formula; symmetry; functional; largest spin moment within a sphere [μB]
Sr2MnIr4Ge3; P-4m2; r²SCAN; 3.71